We ran r2SCAN+rVV10 on a ZnGeAs2 (110)/Si (110) junction (remark: not checked against measurements) and found that its ΔEv (film relative to the substrate) is 0.12 eV and its ΔEc (film relative to the substrate) is -0.03 eV.